Formula & Symmetry & Case & Method & Result \\
\hline
(10$\bar{1}$0) LiC$_6$ surface & P6/mmm, no. 191 & film 7.5 angstroms in thickness & PBEsol & average nearest-neighbor distance ⟨d$_{NN}$⟩ 1.487 Å; geometric slab thickness excluding atomic radii 6.109 Å; shortest interatomic distance d$_{min}$ 1.292 Å \\
CuAl2S4 & R3m & sheet, 2 layers & PBE+D3(BJ) & average nearest-neighbor distance ⟨d$_{NN}$⟩ 2.258 Å; distance between the outermost atomic planes 20.99 Å; mean interlayer distance 11.89 Å \\
Ga5As2Sb3 & Imm2 & (100) surface, 6.3 Å film & r2SCAN & average nearest-neighbor distance ⟨d$_{NN}$⟩ 2.527 Å; geometric slab thickness excluding atomic radii 4.941 Å; shortest interatomic distance d$_{min}$ 2.431 Å \\
(11$\bar{2}$0) MgZnSSe surface & P3m1, no. 156 & film 8.1 angstroms in thickness & PBE & average nearest-neighbor distance ⟨d$_{NN}$⟩ 2.371 Å; geometric slab thickness excluding atomic radii 6.468 Å; shortest interatomic distance d$_{min}$ 2.264 Å \\